GaSb (gallium(III) antimonide), -3.6% biaxial strain in the (001) plane, other dimensions held / DFT (r2SCAN) / energy relative to the unstrained cell: 31.14 meV/atom / mean in-plane stress, positive in tension: -5.292 GPa
cubic BAs (F-43m), +2.25% biaxial strain in the (001) plane / GFN1-xTB (tight binding) / energy relative to the unstrained cell: 12.71 meV/atom / mean in-plane stress, positive in tension: 6.676 GPa
tetragonal CaC2 (calcium dicarbide) (I4/mmm, No. 139), +2.4% biaxial strain in the (100) plane / PET-OMAD-S (machine-learned potential) / energy relative to the unstrained cell: 9.456 meV/atom / mean in-plane stress, positive in tension: 3.846 GPa
rhombohedral ordered Sc0.5In0.5N (R3m, No. 160), +1.5% uniaxial strain along [11-20] / PET-OMat-S (machine-learned potential) / energy relative to the unstrained cell: 1.532 meV/atom / uniaxial stress, positive in tension: 2.097 GPa